With HSE06@PBE, we obtain for ordered Ge₀.₂₅Si₀.₇₅O₂ (P2/m, no. 10) (uniaxial [100] strain of -0.8%) a calculated bandgap of 5.94 eV.